compound  symmetry  method  modulus of elasticity in shear [GPa]  elastic modulus (E) [GPa]  universal anisotropy index A^U
SrRhPdSb2  P4/nmm  DFT (r2SCAN)  27.2  74.2  0.06